Simulation summary

Crystal & Symmetry & Theory & Mean high-frequency relative permittivity & Direction-averaged n(0) \\
\hline
Y$_{3}$LaSe$_{8}$ & Cm & DFT-r2SCAN & 7.382 & 2.717 \\